Ga on In's site beside a vacancy of Se in free-standing monolayer InSe; rev-vdW-DF2 (remark: not checked against measurements); binding energy for neutral defects (positive = bound) -0.20 eV